{"formula": "gas-phase reaction InH2(OiPr) → InH3 + Me2CO", "xc": "r2SCAN-D4//PBE0-D3(BJ)", "remark": "not checked against measurements; the saddle lies below the separated products", "single-step enthalpy barrier at 298 K [kJ mol⁻¹]": 80.2}
{"formula": "LaRh3Si2", "sg": "P6/mmm, no. 191", "xc": "DFT (r2SCAN)", "remark": "not checked against measurements; the lattice has imaginary phonons at 295 K in one or more functionals", "AFS (sum of spin-up and spin-down) [Å⁻²]": 17.2, "vF (Fermi-surface average) [×10⁵ m/s]": 8.28, "DOS at EF [states/(eV atom)]": 0.231}
{"formula": "molybdenum", "sg": "Im-3m, no. 229", "case": "Hf replacing Mo at a ⟨100⟩ dislocation of edge character, ⟨100⟩(011) slip system, dislocation line along ⟨011⟩, one defect every 8.9 Å along the dislocation", "xc": "DFT (PBEsol)", "shortest interatomic distance to Hf at the core [angstrom]": 2.6, "Löwdin Q(Hf), core site [e]": 0.05, "distance of the lowest-energy site from the dislocation core centre [angstrom]": 1.3, "excess Voronoi cell volume at its preferred segregation site in the solute-free core [%]": 23.7}
{"formula": "gold", "sg": "Fm-3m, no. 225", "case": "freestanding 0.48-nm-thick (111)-oriented thin film, 2 ML thick", "xc": "PBEsol on rescaled r2SCAN geometries", "remark": "not checked against measurements", "per-atom excess energy E_exc vs. bulk (0 K) [eV/atom]": 0.440, "energy relative to bulk, normalised to the nominal surface area (T = 0 K) [J/m2]": 0.98}
{"formula": "third transition state in the aqueous cleavage of the Ge-O bond of Ge(OH)3-OGe(OH)3 (a cluster model of GeO2) by two HF", "case": "3 further explicit waters, etchant at 1 mol/L, its parts already together, associative path; at this point: Ge-O breaks", "xc": "B3LYP-D4/C-PCM", "Ge–O_LG distance (LG: leaving group) [angstrom]": 2.634, "magnitude of the imaginary vibrational frequency [cm^-1]": 58}
{"formula": "gas-phase reaction Cr(CO)5(PMe3) → Cr(CO)4(PMe3) + CO", "xc": "r2SCAN-D4//PBE0-D3(BJ)", "remark": "this method missed its lab check", "bond dissociation enthalpy, ΔH_298 [kJ mol⁻¹]": 196.3}
{"formula": "C36 NbZn2", "sg": "P63/mmc, no. 194", "case": "r2SCAN-optimized geometry", "xc": "r2SCAN + spin-orbit coupling + Boltzmann transport with a constant relaxation time", "remark": "the same calculation in r2SCAN missed its lab check on Hall coefficients for a constant mean free path; the mean Hall coefficient's sign depends on the scattering that is assumed", "low-field Hall coefficient R0 for H ∥ a at T = 295 K [×10⁻¹⁰ m³/C]": -1.04, "ordinary Hall resistivity per unit field ρH/B at 295 K for weak B along c (negative for electron-like conduction) [×10⁻¹⁰ m³/C]": -6.12, "orientation-averaged normal Hall coefficient at 295 K (low field, negative for n-type conduction) [×10⁻¹⁰ m³/C]": -2.73}
{"formula": "Ru(0001) with a quarter monolayer of atomic oxygen adsorbed at hcp hollows in a (2×2) arrangement", "case": "surface Ru atom (bonded to H and 9 Ru, and to Ge of the adsorbate; 1.2 Å below the adsorbate-free surface's top heavy atom) beside reacted GeH4 (split into GeH3 (on Ru) and H (on Ru)), coverage 0.99 × 10¹⁴ cm⁻²", "xc": "r2SCAN on r2SCAN+rVV10 geometries", "remark": "other products may be lower", "net Bader charge of the ruthenium atom in the ground state [e]": -0.04, "Bader charge on core-ionised Ru, counting the hole's positive charge [e]": -0.33}